Formula & Space group & System & Functional & Remark & Result \\
\hline
Ge3Hf3N8 & Pm & - & DFT-HSE06 & - & theoretical energy gap 2.7 eV \\
ZrTiSi$_4$ & F222, #22 & - & DFT-PBEsol & - & cell volume per atom 15 Å³ per atom \\
Co$_2$AgCu & R3m, #160 & - & SevenNet-0 (machine-learned potential) & - & ΔH$_f$ 0.2 eV/atom \\
GaAlBi$_2$ & P3m1, #156 & - & DFT-r2SCAN & doubtful & mean density of states in a window of roughly ±0.2 eV centred on E$_F$ 0.016 states/eV per atom \\
Hf$_2$ZrTiO$_8$ & Cmmm, #65 & (010) plane strained biaxially by -1.2% & DFT-PBEsol & - & lowest ω$_{opt}$(Γ) (< 0 if imaginary) 76.48 cm^-1; mean electronic dielectric constant ε$_∞$ 5.505; direction-averaged n(0) 2.346 \\
rock-salt CrN & Fm-3m & - & WC & not the ground state & net magnetization 0.9 μB/atom \\
Al$_3$B$_5$N$_8$ & C2, #5 & - & revPBE & doubtful: it includes the strain energy of another functional's geometry & ΔH$_f$ -0.9 eV/atom \\
SrCuFeO3 & P2/m & - & DFT-PBEsol & - & length of lattice vector a 5.758 angstrom; unit cell dimension b 3.425 angstrom; unit-cell edge length c 8.736 angstrom; theoretical density 5.155 g/cm^3; mean distance to the closest neighbouring atom 1.934 angstrom; ∠(a, c) of the conventional cell 107.5 deg \\
BiVSi2S2 & P4mm & on the lattice of ScVSi2S2 & DFT-PBEsol & - & mean density of states in a window of roughly ±0.2 eV centred on E$_F$ 0.525 states/eV per atom \\
Zn7S5Se2 & I-4m2 & +3.38% shear strain between [001] and [100] & DFT-PBEsol & - & electron band mass 0.14 m_e \\
NiPtAgAl & F$\bar{4}$3m, #216 & - & PET-OMat-S (machine-learned potential) & doubtful: the cell is unstable against strain in DFT & C11 129.3 GPa; C12 173.7 GPa; C44 37.13 GPa \\
Ni$_2$Fe$_2$N & P4/mmm, #123 & - & DFT-PBE & doubtful: it includes the strain energy of another functional's geometry & ΔH$_f$ 0.0 eV/atom \\
TiNb2Mo5 & Cm & - & MACE-MPA-0 (machine-learned potential) & - & ΔH$_f$ -0.1 eV/atom \\
BaSrVSnO$_6$ & P3m1, #156 & - & DFT-PBE & - & maximum spin magnetic moment on a single atom 0.933 Bohr magnetons \\
SnGeSiO$_6$ & P2, #3 & - & MACE-MPA-0 (machine-learned potential) & - & cell volume per atom 18 Å³ per atom \\
NbCr$_3$C$_4$ & C2/m, #12 & spins antiparallel between neighbouring (010) planes & DFT-PBE & - & cell volume per atom 9 Å³ per atom \\